Ge(111), with one H on each top Ge atom, etch step (*Ge)GeHF2 + HF(g) + H2O(g) → *GeH + GeHF3(g) + H2O(g) (HF breaking the last Ge-Ge back bond, with H2O as the proton's relay), 1.25 nm² cell by transition-state theory on HSE06-D3(BJ)//r2SCAN+rVV10 (remark: r2SCAN+rVV10 missed its lab check on barriers; a lower path may exist) -> log₁₀ of the surface reaction rate constant k (s⁻¹) from the adsorbed state at 25 °C -17.8, log₁₀ of the surface reaction rate constant k (s⁻¹) from the adsorbed state at 250 °C -5.1, log₁₀ of the surface reaction rate constant k (s⁻¹) from the adsorbed state at 600 °C 1.7
ordered Hf<sub>0.5</sub>Zr<sub>0.5</sub>O<sub>2</sub> [Pc], Sr<sub>Hf</sub>–Y<sub>Hf</sub> pair, polar orthorhombic phase, Hf and Zr in alternate (001) planes, charge 0, spin 1/2, about C1 symmetry, nucleus: Sr with 8 O at 2.34 to 2.86 Å, part of the defect, 2.45 Å from the atom with the most spin by HSE06 (remark: a lower, rearranged state exists; the isotropic part lacks core polarization) -> ⁸⁷Sr hyperfine principal value A<sub>1</sub> (ordered by increasing magnitude) -0.69 MHz, ⁸⁷Sr principal hyperfine coupling constant of intermediate magnitude 1.23 MHz, ⁸⁷Sr principal hyperfine coupling constant of largest magnitude 1.28 MHz
the reaction CH3CH(CH3)OH* → CH3CH(CH2)OH* + H* on Rh(111) precovered with 6.0 Cl per nm², 1.01 nm² cell by RPBE//rev-vdW-DF2 (remark: the reactant is unbound in this method, so this means little) -> activation barrier relative to the adsorbed reactant 1.17 eV
β-Si<sub>3</sub>N<sub>4</sub>(0001) with 6.0 × 10¹⁴ NH<sub>2</sub>/cm² and 6.0 × 10¹⁴ NH/cm², etch step (*N)Si(OH)3 + H2O(g) → *NH + Si(OH)4(g) (H2O breaking the last Si-N back bond, with a neighbouring group of the surface as the proton's relay; once the site has reacted with 2 H2O), cell area 1.50 nm² by transition-state theory on HSE06-D3(BJ)//r2SCAN+rVV10 with a CCSD(T) cluster correction (remark: r2SCAN+rVV10 missed its lab check on barriers; a lower path may exist) -> log base 10 of the number of barrier crossings per second per open site from the gas at 25 °C and 1 Torr -18.2, log base 10 of the number of barrier crossings per second per open site from the gas at 250 °C and 1 Torr -8.3, log base 10 of the number of barrier crossings per second per open site from the gas at 600 °C and 1 Torr -2.8, log₁₀ of the surface reaction rate constant k (s⁻¹) from the adsorbed state at 25 °C -15.5, log₁₀ of the surface reaction rate constant k (s⁻¹) from the adsorbed state at 250 °C -2.2, log₁₀ of the surface reaction rate constant k (s⁻¹) from the adsorbed state at 600 °C 5.0